{"compound": "HfSnO4", "space_group": "P21/m", "system": "(010) surface, 5.2 Å film", "method": "DFT (PBE)", "remark": "doubtful: it includes the strain energy of another functional's geometry", "surface energy [J/m2]": 1.50}